{"formula": "bare TiN(100) compared with a-Si3N4 terminated by 4.3 NH2 and 4.3 NH groups per nm²", "case": "initial uptake of RuO4 after the inhibitor trichloro(propyl)silane (100 Pa; a layer with a one-molecule gap in each cell wherever it stays), precursor partial pressure 10 Pa", "xc": "transition-state theory on rev-vdW-DF2//r2SCAN+rVV10 (no better than guessing on published processes)", "remark": "this method missed its lab check on sticking probabilities; first steps on ideal surfaces, not a film's selectivity; one patch of a glass that a learned potential made; the slab has a lower form; this approach missed its lab check on selectivity; uptake on Si3N4 is rough; uptake on TiN(100) may be too high", "log₁₀ of the uptake-rate ratio of TiN(100) to Si3N4 at 150 °C": 12.4, "log₁₀ of the uptake-rate ratio of TiN(100) to Si3N4 at 250 °C": 11.2}